First-principles data

4H-silicon carbide, Ta<sub>i</sub>, 4H, q = +1
functional: r²SCAN
Bader charge of one C atom 2.1 Å from the defect center: -2.45 e
mean Bader charge on 2 C atoms at 2.2 Å from the defect centre: -2.58 e
Si QTAIM charge (single atom, 2.3 Å from the defect centre, lower-valued of 2 site types there): 2.31 e
average Bader charge of 2 Si atoms 2.3 Å from the defect center (higher-valued of 2 types at that distance): 2.51 e
mean Bader charge on 2 C atoms at 2.4 Å from the defect centre: -2.62 e
Bader charge of one C atom 2.5 Å from the defect center: -2.63 e